DFT results

## intermediate 1 in the scission of the Ga-N bond of GaN (cluster model GaCl2(H2O)-NHGa(OH)2(H2O)) by the HF2⁻ anion in an aqueous medium, 3 further explicit waters, etchant at 1 mol/L, a path on which the metal first binds the new group; at this point: with the bond whole and a new group other than water on the metal
ωB97M-V/SMD//B3LYP-D4 results
Ga-N Wiberg bond order (bond to the leaving group): 0.52
intrinsic atomic orbital charge on the central Ga: 1.08 e
intrinsic atomic orbital charge on the leaving N: -0.94 e
Ga-F Wiberg bond order (new bond): 0.51